DFT results

[ωB97M-V//r2SCAN+rVV10] Si(001)-2×1 with H termination outside the reaction site and one Sb substituted for the first atom's dimer partner, reaction Cl* + H* → HCl(g) (recombinative desorption) at neighbouring atoms of two dimers in one row (Si-Cl and Si-H), no Sb–H bond, A = 2.36 nm² (remark: not checked against measurements): ΔE_rxn (separated products) = 3.55 eV
[LAK on r2SCAN geometries] amorphous gallium-zinc oxide (5:1 Ga:Zn), H atom (neighbours Ga at 1.59 Å (which has 3 O), Ga at 1.90 Å (5 O); nearest O at 2.58 and 2.66 Å) at an O vacancy holding one H (charge 0; as H on metal; the missing O was bonded to 3 Ga; nearest metals Ga at 1.8 Å, Ga at 2.0 Å, Ga at 2.1 Å, Ga at 3.2 Å and Ga at 3.4 Å) (remark: not checked against measurements; a learned potential made the glass; it may ionize in a larger cell; this form is never the stable one in HSE06): Fermi contact term of the ¹H hyperfine interaction = 39.4 MHz, principal hyperfine parameter Aii of ¹H (smallest in magnitude) = 29.7 MHz, principal ¹H hyperfine coupling constant of intermediate magnitude = 31.7 MHz, ¹H A-tensor principal value (largest by absolute value) = 56.6 MHz
[optB88-vdW//rev-vdW-DF2] Cp adsorbed on Ni-terminated δ-Ni2Si(100) (axes b < a < c) (remark: the same calculation in rev-vdW-DF2 missed its lab check): formation energy relative to CH4(g) and H2(g) = 4.56 eV
[LDA] Zn and Hf co-doped wurtzite Al0.75Sc0.25N (8.33% and 8.33% of cation sites, respectively), fully relaxed, single Al28Sc12Hf4Zn4N48 SQS: open-circuit longitudinal sound velocity along the c axis = 7.51 km/s